First-principles data

Sn₂Co₅Ti₅C₃ (space group I4/mmm) by r²SCAN (remark: the magnetic order is undecided) → net moment 0.00 μB/atom
AlBN₂ (space group Pm) by r²SCAN → net moment 0.00 μB/atom